{"compound": "Ba2CdO3", "space_group": "Immm", "method": "DFT (r2SCAN)", "V/N [Å3/atom]": 18.3}
{"compound": "In2Al2PAsSb2", "space_group": "Fmm2", "system": "+1% [100] uniaxial strain", "method": "DFT (r2SCAN)", "V/N [Å3/atom]": 28.1}